DFT results

Q: What does LAK on r2SCAN geometries give for an O atom (bonded to 3 Ga at 1.85 to 2.01 Å) (the lower in coupling of 2 such) in a-Ga2O3 (melt-quench model no. 4, without defects) (remark: such values missed their lab check; a learned potential made the glass)?
A: The NQCC C_Q for ¹⁷O is -2.93 MHz.

Q: What does DFT-r2SCAN give for an O atom (bonded to 2 In, 1 Ga and 1 Zn; 2.80 Å from the defect) at interstitial H (charge -1; as H on metal; nearest metals Zn at 1.6 Å, Ga at 2.0 Å, Zn at 2.2 Å, Zn at 2.8 Å and Ga at 2.9 Å) in a-InGaZnO4 (cooling rate 3 K/ps) (remark: such values missed their lab check; a learned potential made the glass; usually not the lowest form at this charge)?
A: The NQCC C_Q for ¹⁷O is -2.28 MHz and the quadrupolar asymmetry is 0.85.

Task: estimate the DFT-r2SCAN result for an O atom (bonded to 2 Ga and 1 Zn; 3.49 Å from the defect) at interstitial H (charge -1; as a hydroxyl; nearest metals Ga at 2.5 Å, Ga at 2.6 Å, Ga at 2.6 Å, In at 2.7 Å and Ga at 3.4 Å) in amorphous indium gallium zinc oxide with an atomic ratio of In:Ga:Zn = 1:2:1 (remark: such values missed their lab check; a learned potential made the glass; metals trap two of the electrons, and in HSE06 such forms are almost never as stable as charge +1; includes a lasting rearrangement of the glass).
Answer: NQCC C_Q for ¹⁷O 5.06 MHz and quadrupolar asymmetry 0.24

Task: estimate the HSE06 on r2SCAN geometries result for an O atom (bonded to 4 In at 2.21 to 2.34 Å) in amorphous indium gallium zinc oxide with an atomic ratio of In:Ga:Zn = 1:1:2 (melt-quench model no. 6, without defects) (remark: such values missed their lab check; a learned potential made the glass).
Answer: NQCC C_Q for ¹⁷O 4.66 MHz